First-principles data

Task: estimate the vdW-DF-cx result for a (10-10) film of GaN (about 11 Å thick).
Answer: electron affinity 4.2 eV

Task: estimate the DFT (PBE) result for gallium bismuthide (P4/nmm) (remark: doubtful).
Answer: density of states within about 0.2 eV of the Fermi level 0.241 states/eV per atom